Formula	System	Functional	Remark	in-plane dipole moment per unit area (2D polarization) [pC/m]	Effective charge per metal atom averaged over the polar displacement [e]
an SnS-type monolayer of SnTe	at +4% strain along the armchair axis with the other axis held, relaxed from a polar start	HSE06 on r²SCAN+rVV10 geometries	not checked against measurements	294	5.7
1L-GeS in the SnS-type phase	uniaxial strain ε = -2% (zigzag), other in-plane axis fixed, optimized from a polar initial guess	HSE06 on r²SCAN+rVV10 geometries	not checked against measurements	566	4.1
an SnS-type monolayer of SnS	at +4% strain along the armchair axis with the other axis held, relaxed from a polar start	HSE06 on r²SCAN+rVV10 geometries	not checked against measurements	384	4.1